First-principles data

DFT (r2SCAN) run on GaMo4S8 in F-43m finished: theoretical band gap = 0.32 eV